BiGa4As3 (P-43m, no. 215) by r²SCAN+rVV10 (remark: only rough, in a semimetal) → ratio of the second-largest to the largest principal plasma energy 1
Au2La3N (Cmcm, no. 63) by r²SCAN+rVV10 → ratio of the second-largest to the largest principal plasma energy 0.95, solar absorptivity of a planar surface 47 %, visible light transmission (VLT) at 10 nm film thickness 51 %, quasi-static Q_LSPR (−ε_1/ε_2) at 633 nm 0.44, reflectivity R(λ = 633 nm) 53 %, absolute reflectance anisotropy between polarizations at 633 nm 11 points
CdNi4Tm (F-43m, no. 216) by r2SCAN meta-GGA → ratio of the second-largest to the largest principal plasma energy 1, solar absorptivity of a planar surface 37 %, visible light transmission (VLT) at 10 nm film thickness 30 %, quasi-static Q_LSPR (−ε_1/ε_2) at 800 nm 0.344, reflectivity R(λ = 800 nm) 67 %, absolute reflectance anisotropy between polarizations at 800 nm 0 points
La4GeAsTe2 (R-3m, no. 166) by r2SCAN meta-GGA → ratio of the second-largest to the largest principal plasma energy 1, solar absorptivity of a planar surface 67 %, visible light transmission (VLT) at 10 nm film thickness 47 %, quasi-static Q_LSPR (−ε_1/ε_2) at 633 nm 0.00, reflectivity R(λ = 633 nm) 28 %, absolute reflectance anisotropy between polarizations at 633 nm 2 points
Re6La4O19 (I23, no. 197) by r2SCAN meta-GGA (remark: only rough, in a semimetal) → ratio of the second-largest to the largest principal plasma energy 0.64
Sc3AsTe2 (C2/m) by r2SCAN meta-GGA → ratio of the second-largest to the largest principal plasma energy 0.97, solar absorptivity of a planar surface 61 %, visible light transmission (VLT) at 200 nm film thickness 0.00 %, quasi-static Q_LSPR (−ε_1/ε_2) at 555 nm 0.00, reflectivity R(λ = 555 nm) 28 %, absolute reflectance anisotropy between polarizations at 555 nm 2 points
V4C3 (Cmmm, no. 65) by r2SCAN meta-GGA → ratio of the second-largest to the largest principal plasma energy 0.80, solar absorptivity of a planar surface 42 %, visible light transmission (VLT) at 10 nm film thickness 20 %, quasi-static Q_LSPR (−ε_1/ε_2) at 633 nm 0.00, reflectivity R(λ = 633 nm) 55 %, absolute reflectance anisotropy between polarizations at 633 nm 3 points
Y2B3C2 (Cmmm) by r2SCAN meta-GGA → ratio of the second-largest to the largest principal plasma energy 0.83, solar absorptivity of a planar surface 53 %, visible light transmission (VLT) at 10 nm film thickness 52 %, quasi-static Q_LSPR (−ε_1/ε_2) at 633 nm 0.00, reflectivity R(λ = 633 nm) 37 %, absolute reflectance anisotropy between polarizations at 633 nm 19 points
Al3Fe4 (I4/mmm, no. 139) by r2SCAN meta-GGA → ratio of the second-largest to the largest principal plasma energy 1, solar absorptivity of a planar surface 40 %, visible light transmission (VLT) at 10 nm film thickness 25 %, quasi-static Q_LSPR (−ε_1/ε_2) at 250 nm 0.21, reflectivity R(λ = 250 nm) 44 %, absolute reflectance anisotropy between polarizations at 250 nm 3 points
W2N3 (P63/mmc) by r2SCAN meta-GGA → ratio of the second-largest to the largest principal plasma energy 1, solar absorptivity of a planar surface 64 %, quasi-static Q_LSPR (−ε_1/ε_2) at 1064 nm 0.00, reflectivity R(λ = 1064 nm) 24 %, absolute reflectance anisotropy between polarizations at 1064 nm 8 points
Y5AlTe4 (I4/m) by r²SCAN+rVV10 → ratio of the second-largest to the largest principal plasma energy 0.85, solar absorptivity of a planar surface 59 %, visible light transmission (VLT) at 10 nm film thickness 46 %, quasi-static Q_LSPR (−ε_1/ε_2) at 633 nm 0.00, reflectivity R(λ = 633 nm) 34 %, absolute reflectance anisotropy between polarizations at 633 nm 4 points
LuScO2 (R-3m) by r2SCAN meta-GGA (remark: only rough, in a semimetal) → ratio of the second-largest to the largest principal plasma energy 1
Re2SbO6 (C2/c, no. 15) by r2SCAN meta-GGA → ratio of the second-largest to the largest principal plasma energy 0.95, solar absorptivity of a planar surface 64 %, visible light transmission (VLT) at 10 nm film thickness 64 %, quasi-static Q_LSPR (−ε_1/ε_2) at 633 nm 0.00, reflectivity R(λ = 633 nm) 26 %, absolute reflectance anisotropy between polarizations at 633 nm 18 points
AlSc3Si2 (Cmcm, no. 63) by r2SCAN meta-GGA → ratio of the second-largest to the largest principal plasma energy 0.68, solar absorptivity of a planar surface 51 %, visible light transmission (VLT) at 10 nm film thickness 28 %, quasi-static Q_LSPR (−ε_1/ε_2) at 633 nm 0.00, reflectivity R(λ = 633 nm) 43 %, absolute reflectance anisotropy between polarizations at 633 nm 2 points